crystal; symmetry; method; compression modulus [GPa]; lab value
tetragonal scheelite BiVO4; I41/a; GGA-PBEsol; 138; BiVO4 (C2/c): bulk modulus 150 GPa
orthorhombic PdInSn; Ima2; GGA-PBEsol; 101; -